| formula | case | theory | remark | result |
|---|---|---|---|---|
| α-cristobalite SiO2(101) with a single-silanol density of 4.9 nm⁻² | band of the Hf-O stretch of OH bonded to Hf (mixed with the motion of the slab's own bonds; Hf-O stretch of O bonded to Hf and Si; 2 modes per cell) at the reacting site after the step O-Hf(C5H5)2Cl* + H2O → O-Hf(C5H5)2(OH)* + HCl (earlier: HfCp2Cl2 binds at O-H and loses Cl as HCl), cell area 1.6 nm² | rev-vdW-DF2 | the product may have lower forms | average length of the stretching bonds 2.020 Å |
| β-Si3N4(0001) with 6.0 NH2 and 6.0 NH per nm² | band of the Si-N stretch of NH2 bonded to Si (mixed with the motion of the slab's own bonds; 6 modes per cell) at the reacting site after the step N-H* + MoF6 → N-MoF5* + HF, 1.5 nm² cell | r2SCAN+rVV10 | other bonds also changed, which the equation doesn't show; the product may have lower forms | average length of the stretching bonds 1.713 Å; Cartesian interatomic force constant along the bond 22.0 eV/Å²; weight of the assigned motion in the band 74 % |
| aminated monoclinic HfO2(001), with 3.8 bridging NH2 and 3.8 bridging OH per nm² | band of the antisymmetric Si-C stretch of CH3 bonded to Si (mixed with the rock of CH3 bonded to Si; 2 modes per cell) at the reacting site after the step N-H* + SiMe3(NMe2) → N-SiMe3* + HNMe2, 1.1 nm² cell | r2SCAN+rVV10 | the product may have lower forms | average length of the stretching bonds 1.871 Å; Cartesian interatomic force constant along the bond 14.5 eV/Å²; weight of the assigned motion in the band 62 % |
| a-InGaZnO4 with 6.9 surface OH sites per nm² | band of the symmetric N-C stretch of CH3 bonded to N (one mode per cell) at the reacting site before the step O-H* + O-SiMe2(NMe2)* → (O)2SiMe2* + HNMe2 (earlier: SiMe2(NMe2)2 binds at O-H and loses NMe2 as HNMe2), cell area 1.2 nm² | PBEsol | one small patch, and a learned potential made the glass | average length of the stretching bonds 1.465 Å |
| Si(100)-2×1 saturated with one OH and one H per dimer (OH groups aligned on one side of the row) | band of the Si-O stretch of OH bonded to Si (2 modes per cell) at the reacting site before the step O-H* + MoO2Cl2 → O-MoO2Cl* + HCl, cell area 1.2 nm² | r2SCAN+rVV10 | - | average length of the stretching bonds 1.667 Å; Cartesian interatomic force constant along the bond 23.4 eV/Å² |